First-principles data

Task: estimate the r2SCAN meta-GGA result for an O atom (bonded to 1 Ga and 2 Zn; 3.47 Å from the defect) at interstitial H (charge +1; as a hydroxyl; nearest metals Zn at 2.6 Å, Zn at 2.7 Å, Zn at 2.8 Å, Zn at 3.0 Å and Zn at 3.0 Å) in amorphous ternary oxide containing gallium and zinc in a mole ratio of 1 to 5 (remark: not checked against measurements; a learned potential made the glass; includes a lasting rearrangement of the glass; without the cell's charged background, about 0.2 eV higher per unit of positive charge; with the core hole its sign may differ).
Answer: O 1s XPS binding energy shift (initial-state approximation) referenced to the mean of all O sites in the defect-free film -0.89 eV and initial-state oxygen 1s core-electron binding energy minus that of the same atom without the defect -0.03 eV

Q: What does r2SCAN meta-GGA give for an O atom (bonded to 2 In and 2 Zn; 2.75 Å from the defect) at an O vacancy holding one H (charge -1; as H on metal; the missing O was bonded to 4 Zn; nearest metals Zn at 1.3 Å, Zn at 1.7 Å, Zn at 1.7 Å, Zn at 2.8 Å and In at 3.3 Å) in amorphous ternary oxide containing indium and zinc in a mole ratio of 1 to 3 (remark: not checked against measurements; a learned potential made the glass; it may ionize in a larger cell; metals trap two of the electrons, and in HSE06 such forms are almost never as stable as charge +1; includes a lasting rearrangement of the glass; without the cell's charged background, about 0.2 eV higher per unit of positive charge; with the core hole its sign may differ)?
A: The O 1s XPS binding energy shift (initial-state approximation) referenced to the mean of all O sites in the defect-free film is -0.21 eV and the initial-state oxygen 1s core-electron binding energy minus that of the same atom without the defect is 0.00 eV.

Q: What does r2SCAN meta-GGA give for an O atom (bonded to 1 In, 1 Ga and 2 Zn; 2.42 Å from the defect) at an O vacancy holding one H (charge -1; as H on metal; the missing O was bonded to 2 In and 1 Zn; nearest metals In at 2.0 Å, In at 2.1 Å, Zn at 2.4 Å, Ga at 2.8 Å and Ga at 2.9 Å) in amorphous-phase InGaZnO₄ (remark: not checked against measurements; a learned potential made the glass; metals trap two of the electrons, and in HSE06 such forms are almost never as stable as charge +1; without the cell's charged background, about 0.2 eV higher per unit of positive charge; with the core hole its sign may differ)?
A: The O 1s XPS binding energy shift (initial-state approximation) referenced to the mean of all O sites in the defect-free film is 0.31 eV and the initial-state oxygen 1s core-electron binding energy minus that of the same atom without the defect is 0.30 eV.

Task: estimate the r2SCAN meta-GGA result for an O atom (bonded to 1 In and 3 Zn; 2.55 Å from the defect) at interstitial H (charge -1; as H on metal; nearest metals Zn at 1.6 Å, Zn at 1.7 Å, Zn at 2.7 Å, Zn at 2.7 Å and Zn at 2.8 Å) in amorphous ternary oxide containing indium and zinc in a mole ratio of 1 to 5 (remark: not checked against measurements; a learned potential made the glass; usually not the lowest form at this charge; without the cell's charged background, about 0.2 eV higher per unit of positive charge; with the core hole its sign may differ).
Answer: O 1s XPS binding energy shift (initial-state approximation) referenced to the mean of all O sites in the defect-free film -0.02 eV and initial-state oxygen 1s core-electron binding energy minus that of the same atom without the defect -0.26 eV